First-principles data

Formula; Symmetry; Case; Method; Remark; Result
AbA AcB structure of the antiparallel (AP) bilayer with HfS2 above H-MoTe2; -; anion positions in capital letters, lowest plane first, strained to remove the lattice mismatch; LDA; "not checked against measurements; rough, as the gap is nearly or fully closed"; "stacking energy relative to AbA BaC 63.92 meV per unit cell; interlayer gap Δz between the interfacial atomic planes 3.693 Å; electrostatic potential step Δφ across the slab (vacuum above minus below) -363.2 mV"
reaction (Cp)* → cyclo[CCHCHCHCH]* + H* on Si-terminated TiSi(210) (axes b < c < a); -; -; optB88-vdW//rev-vdW-DF2; not checked against measurements; energy of reaction with all species adsorbed separately 0.05 eV
gas-phase reaction TiI3 → TiI2 + I; -; -; r²SCAN-D4//PBE0-D3(BJ); not checked against measurements; enthalpy of reaction at 298 K 298.9 kJ/mol
alpha-AlF3; R-3c; C on Al's site; r²SCAN with HSE06 band edges; "the host's gap may be too narrow; this method missed its lab check"; "transition level ε(+/0) measured from the VBM 5.75 eV; transition level ε(+/0) measured down from the CBM 4.77 eV; transition level ε(0/-) measured from the VBM 6.25 eV; transition level ε(0/-) measured down from the CBM 4.26 eV"
hydroxylated m-ZrO2(-111), bridging OH coverage 4.5 nm⁻²; -; "reaction [C2H5O]* + MoO2Cl2 → Cl* + [C2H5O]MoO2Cl at a full inhibitor layer of ethanol (bound by EtOH + OH* → C2H5O* + H2O; 4.5 per nm²), less one molecule per cell,, 1.33 nm² periodic slab model"; ωB97M-V//r²SCAN+rVV10; not checked against measurements; net reaction energy with reactants and products at infinite separation -0.31 eV
thermal ALD of Mo on Mo(111) using MoCl5 and H2; -; doses: 10 Pa for 2 s then 100 Pa for 10 s, with 5 s purges; a mean-field microkinetic model on rev-vdW-DF2 (worse than guessing on published processes); "this model missed its lab check; etching; that may be false, as this functional puts deposition too far uphill"; "net growth per cycle (GPC) of Mo at 200 °C -0.91 atoms/nm²; net growth per cycle (GPC) of Mo at 300 °C -0.23 atoms/nm²; net growth per cycle (GPC) of Mo at 400 °C -0.98 atoms/nm²"
gaseous LuCl3⁻; -; doublet, anion of: lutetium trichloride; ωB97X-D3(BJ); -; zero-point vibrational energy 0.069 eV
gaseous TiF4⁻; -; doublet, anion of: titanium tetrafluoride; ωB97X-D3(BJ); -; "q_Hirshfeld(Ti) 0.46 e; net charge on each F atom from Hirshfeld population analysis -0.36 e; Hirshfeld spin population on the Ti atom 0.91; Hirshfeld spin on each F 0.02"
clean Cu(111); -; tricarbonyl(1,3-cyclohexadiene)ruthenium adsorbed, 0.88 nm² periodic slab model; transition-state theory on rev-vdW-DF2//r²SCAN+rVV10; "this method missed its lab check on desorption; a lower, reacted state exists"; log10 of the rate coefficient for molecular desorption in s⁻¹ at 150 °C 11.9
an isolated pair of neutral S and Nb atoms; -; lowest electronic state found, relative to the separate atoms; scalar-relativistic MP2; not checked against measurements; energy relative to the separated atoms at R = 2 Å -5.471 eV
clean (100)-oriented TiN surface; -; "MoCl5 adsorbed on a full inhibitor layer of aniline (bound by aniline → C6H6N* + ½ H2; 4.5 per nm²), 1.78 nm² periodic slab model"; r²SCAN+rVV10; "it binds more strongly between the inhibitors; its electronic state is in doubt; the adsorbed precursor is ionized, so this holds only at about one per cell"; "closest approach of the molecule's Cl to any inhibitor H atom 2.63 Å; height of the precursor's Mo relative to the undisturbed layer's topmost non-H atom 3.5 Å; net Bader charge of the adsorbed molecule -0.64 e"
unsupported 6-cation-layer Hf0.5Zr0.5O2 (110) slab cleaved from the tetragonal P42/nmc phase; -; indices in the a, b, c = 3.6, 3.6, 5.2 Å setting, Hf/Zr alternating plane by plane, adsorbate-free; r²SCAN+rVV10; "not checked against measurements; it may have no barrier to the lower form; only metastable; the k-mesh can miss a band edge"; "ionisation energy (mean of both faces) 7.44 eV; E_vac − E_CBM averaged over both faces 3.66 eV; theoretical VBM–CBM gap (counting any surface states) 3.77 eV"
niobium disilicide; P6_222, No. 180; randomly distributed substitutional Nb on Si sites, 3.2 defects per 100 lattice sites, i.e. 5% of the Si sublattice, static lattice, directionally averaged; r²SCAN + Kubo-Greenwood on PBEsol geometries; not checked against measurements; "ρ_res 124 uOhm cm; ρ_res/c (c = defect concentration) 39 μΩ cm per % of sites"
one Na atom on free-standing monolayer 1H-MoS2 with three empty S columns about one ring; -; -; rev-vdW-DF2 on r²SCAN+rVV10 geometries; the same calculation in r2SCAN+rVV10 missed its lab check; "binding energy at the most stable site, relative to the free atom (positive = bound) 2.85 eV; saddle-point energy for passing through, measured from the free-atom limit 1.51 eV; lowest-energy-site energy with respect to an adatom on the pristine monolayer -1.66 eV; relative energy of the pass-through transition state (zero: adatom on pristine sheet) 2.70 eV"
a-Al2O3 with an OH site density of 7.2 sites/nm²; -; "reaction O-H* + MoF6 → O-MoF5* + HF at a full inhibitor layer of ethanol (bound by EtOH + OH* → C2H5O* + H2O; 5.4 per nm²), 1.11 nm² periodic slab model"; optB88-vdW//r²SCAN+rVV10; "not checked against measurements; one patch of a glass that a learned potential made; the slab has a lower form"; net reaction energy with reactants and products at infinite separation -0.46 eV
zinc-blende boron phosphide; F-43m, No. 216; O_P defect, neutral charge state, 1 unpaired electron, defect concentration 1 × 10²⁰ cm⁻³; r²SCAN + T-matrix and Boltzmann transport; "this method missed its lab check; leaves out scattering by the defect's spin or reorientation"; "average defect scattering rate of 1.5 THz phonons from mass contrast alone 0.0079 ns⁻¹; average defect scattering rate of 2 THz phonons from mass contrast alone 0.025 ns⁻¹; average defect scattering rate of 3 THz phonons from mass contrast alone 0.13 ns⁻¹; average defect scattering rate of 4 THz phonons from mass contrast alone 0.42 ns⁻¹; average defect scattering rate of 6 THz phonons from mass contrast alone 2.5 ns⁻¹; average defect scattering rate of 8 THz phonons from mass contrast alone 12 ns⁻¹"
reaction Mo(N(CH3)2)2(NH2)* → Mo(N(CH3)2)(NH2)* + N(CH3)2* on Mo/N-terminated β-Mo2N(001); -; -; r²SCAN+rVV10//rev-vdW-DF2; the same calculation in rev-vdW-DF2 missed its lab check; activation energy (E_a) relative to the adsorbed reactant state 0.41 eV
Ti5Si3; P63/mcm; -; r2SCAN; not checked against measurements; "e-ph coupling constant 0.253; transport electron-phonon coupling constant λ_tr along a 0.277; λ_tr along the c axis 0.268; Allen-Dynes logarithmic average phonon frequency 24.2 meV"
amorphous In-Ga-Zn oxide (In:Ga:Zn = 1:2:1); -; "O atom (neighbours Ga at 1.86 Å (which has 5 O), In at 2.24 Å (5 O), In at 2.26 Å (5 O), In at 2.36 Å (6 O); 2.53 Å from the defect) at an O vacancy holding one H (charge +1; as H on metal; the missing O was bonded to 1 In and 2 Ga; nearest metals Ga at 1.9 Å, In at 2.0 Å, Ga at 2.9 Å, In at 3.1 Å and Zn at 3.3 Å)"; r2SCAN; "not checked against measurements; a learned potential made the glass; includes a lasting rearrangement of the glass; without the cell's charged background, about 0.2 eV higher per unit of positive charge; with the core hole its sign may differ"; "initial-state ΔBE(O 1s) vs. the O mean in the defect-free film 0.18 eV; O 1s binding energy shift without final-state effects, relative to the same atom in the absence of the defect 0.44 eV"
reaction Ir(EtCp)(cod)* → Ir(cyclo[C(CHCH3)CHCHCHCH])(cod)* + H* on Ir(111) precovered with 5.6 NH per nm²; -; 1.61 nm² cell, cod: 1,5-cyclooctadiene; harmonic transition-state theory on rev-vdW-DF2; "this method missed its lab check on clean surfaces' barriers; the layer has a lower arrangement that the search missed; the layer rearranges into a lower form than its reference; the search may have missed a lower arrangement of the layer; may be too fast, as any rise to the separated fragments isn't counted"; "log10(k_f/s⁻¹) at 200 °C -1.3; log10(k_f/s⁻¹) at 300 °C 1.2; log10(k_f/s⁻¹) at 400 °C 3.0; base-10 logarithm of the reaction probability per incident gas molecule at 300 °C, if not blocked by the layer -7.8"
180°-twisted SnS2 bilayer with AbC AcB stacking; -; P_⊥ = 8 GPa, sites bottom → top, anions uppercase; rev-vdW-DF2; not checked against measurements; "electrostatic potential step Δφ across the slab (vacuum above minus below) 97.8 mV; rigid-layer shear (C) mode frequency 43.7 1/cm; layer-breathing mode (LBM) frequency for rigid layers 71.1 1/cm; interlayer electrostatic potential difference (top minus bottom, averaged over each layer's atoms) 97.3 mV"
hydrogenated amorphous silicon (a-Si:H) containing 10% hydrogen (H12Si108 supercell); -; one H2 molecule, site of lowest insertion energy in one supercell, nearest atom of the unperturbed glass 2.32 Å from its center, tightest contact H–H 2.17 Å; PBE0-D3(BJ) on r²SCAN+rVV10 geometries; "not checked against measurements; a learned potential made the glass"; dissolution energy (referenced to the free gas, negative if favorable) -0.13 eV
SiMe3Cl adsorbed on amorphous HfO2 with 6.7 F per nm²; -; molecular adsorption, coverage 0.84 nm⁻²; r²SCAN+rVV10; "one small patch, and a learned potential made the glass; the surface is metastable, as it has a lower form"; "net charge of the adsorbed species by Bader partitioning 0.04 e; vacuum-level change caused by the adsorbate -0.84 eV"
Al(CH3)ClF(a) → Al(CH3)Cl(a) + F(a) on RhAl(110)-Al/Rh; -; -; harmonic transition-state theory on RPBE//rev-vdW-DF2; -; "log10(k_f/s⁻¹) at 200 °C 6.7; log10(k_f/s⁻¹) at 300 °C 7.9; log10(k_f/s⁻¹) at 400 °C 8.7; log10 of the reverse reaction rate per site in s⁻¹ at unit coverages and 300 °C 11.3; log10 of the reaction probability per gas-surface collision at 300 °C -1.7"